{"compound": "amorphous Ga-Zn mixed oxide with a molar Ga-to-Zn ratio of 1:1", "system": "O atom (bonded to 2 Ga and 1 Zn at 1.83 to 1.95 Å) (the higher in coupling of 2 such), pristine structure from quench run 3", "method": "r²SCAN with semicore states", "remark": "such values missed their lab check; a learned potential made the glass", "C_Q (e²qQ/h) of ¹⁷O [MHz]": 5.12}
{"compound": "cubic diindium trioxide", "system": "O-site Br, overall spin moment 1 μB when the defect charge is +2, 0 μB when it is +1", "method": "HSE06", "remark": "the host also self-traps holes; such energies were too low in their lab check", "E_opt (vertical), hole photoionization to the valence band from charge +2 [eV]": 1.66}
{"compound": "θ-TaN(0001), with a full layer of NH in the places of the next N", "system": "Cl atom (in Cl3Ta; bonded to Ta; accepting an H bond from N; Cl-Ta 2.51 Å) of the adsorbed product of the step N-TaCl4* + H → N-TaCl3* + HCl (earlier: TaCl5 binds at N-H and loses Cl as HCl), surface concentration Γ = 1.12 nm⁻²", "method": "PBEsol ΔSCF on r²SCAN+rVV10 geometries", "remark": "its lab check passed, but had no case like this; an idealized termination; the program warned about the relaxation's electronic state; the slab is probably too thin, so it may be 0.4 eV off; the product may have lower forms", "Cl 2p3/2 BE (vs. EF, one-point calibration to experiment) [eV]": 197.55}
{"compound": "amorphous In-Ga mixed oxide with a molar In-to-Ga ratio of 1:1", "system": "9 O atoms (those within 4 Å of the defect) at interstitial H (charge -1; as H on metal; nearest metals Ga at 1.7 Å, In at 1.9 Å, Ga at 2.9 Å, Ga at 3.0 Å and In at 3.5 Å)", "method": "r²SCAN", "remark": "not checked against measurements; a learned potential made the glass; usually not the lowest form at this charge; without the cell's charged background, about 0.2 eV higher per unit of positive charge", "average initial-state O 1s core-level binding energy shift relative to the same atoms in the defect-free structure [eV]": -0.27}
{"compound": "a Si vacancy near the interface of SiO2 on Si0.75Ge0.25(110) strained to Si", "system": "0.8 Å into the Si0.75Ge0.25 from interface 1, at a site bonded to 1 O + 3 Si", "method": "HSE06", "remark": "one site in one model; one charge is only metastable; includes a wider rearrangement of the stack; not converged with the cell's size; this method missed its lab check", "E(+2/+1) − EV, with EV of Si0.75Ge0.25 [eV]": -0.36, "depth of the (+2/+1) level below the Si0.75Ge0.25 conduction band minimum [eV]": 1.26, "defect level (+2/+1) above EV of a-SiO2 [eV]": 3.45, "EC − Et (+2/+1, a-SiO2) [eV]": 4.02}
{"compound": "the gas-phase abstraction AlH(CH3)2 + F → Al(CH3)2 + HF", "method": "ωB97X-D3(BJ)", "q_Al (Hirshfeld, product 1) [e]": 0.37, "distance between the newly bonded F and H atoms in the second product [Å]": 0.93, "Mayer bond order of the new F-H bond in the second product": 0.97, "F Hirshfeld charge (product 2) [e]": -0.22}
{"compound": "the reactant complex of the gas-phase protolysis WO(CH3O)2Cl2 + CH3OH → WO(CH3O)3Cl + HCl", "system": "singlet", "method": "ωB97X-D3(BJ)", "separation of the hydrogen and chlorine atoms between which the reaction forms a bond [Å]": 2.45, "H–Cl Mayer BO (bond made in the reaction)": 0.03}
{"compound": "amorphous In-Ga-Zn-O (In:Ga:Zn = 5:1:6)", "system": "In atom (neighbours O at 1.99, 2.03, 2.07 and 2.16 Å; nearest metal Zn at 3.16 Å; 2.38 Å from the defect) at an O vacancy (charge +2; the missing O was bonded to 3 In and 1 Ga; nearest metals In at 2.4 Å, In at 2.5 Å, Ga at 2.6 Å, In at 2.8 Å and Zn at 3.4 Å)", "method": "LAK on r²SCAN geometries", "remark": "such values missed their lab check, which had only other elements; a learned potential made the glass", "¹¹⁵In quadrupole coupling C_Q (eQV_zz/h) [MHz]": 283, "quadrupolar asymmetry parameter ηQ": 0.89}
{"compound": "ordered Mg0.75Cd0.25Te", "space_group": "P-43m", "system": "Cd-site Nb, ordered alloy, elemental reference states for all atomic chemical potentials", "method": "HSE06", "remark": "a hybrid suits this metal reservoir poorly; not checked against measurements", "E_form (EF at midgap) [eV]": 1.88, "q minimizing the formation energy E_f(q) at EF = Eg/2 above the VBM [e]": 1, "ΔEf(q = +2) with the Fermi energy at the VBM [eV]": 0.30, "ΔEf(q = +1) with the Fermi energy at the VBM [eV]": 0.50, "ΔEf(q = 0) with the Fermi energy at the VBM [eV]": 2.35}
{"compound": "anatase TiO2", "space_group": "I41/amd", "system": "Cr on Ti's site, net spin 2 μB at charge 0 and 3 μB at charge -1", "method": "HSE06", "remark": "such values missed their lab check", "reorganization energy in charge state 0, from the optimized geometry of charge state -1 [eV]": 1.03, "Huang–Rhys factor for lattice relaxation after the charge-state change -1 → 0, evaluated in charge state 0": 18, "effective phonon energy at charge 0, 0/-1 configuration coordinate [meV]": 51, "reorganization energy in charge state -1, from the optimized geometry of charge state 0 [eV]": 1.17, "Huang–Rhys factor for lattice relaxation after the charge-state change 0 → -1, evaluated in charge state -1": 22, "effective phonon energy at charge -1, 0/-1 configuration coordinate [meV]": 48}
{"compound": "wurtzite AlN", "space_group": "P63mc", "system": "Ga on Al's site next to a vacancy of N, charge 0, spin 1/2, about C1 symmetry, nucleus: N with 4 Al at 1.88 to 1.90 Å, 4.79 Å from the atom with the most spin", "method": "HSE06", "integrated p spin density inside the atomic PAW sphere [electrons]": 0.022}
{"compound": "the reaction HI* → H* + I* on Rh(111) precovered with 11.9 F per nm²", "system": "1.01 nm² cell", "method": "r²SCAN+rVV10//rev-vdW-DF2", "remark": "the same calculation in rev-vdW-DF2 missed its lab check on clean surfaces' barriers; an adsorbed state may be short-lived; no saddle, as the path falls straight to the products; the slab's lower magnetic state isn't used", "energy barrier of the proposed pathway from the adsorbed reactant [eV]": 0.26}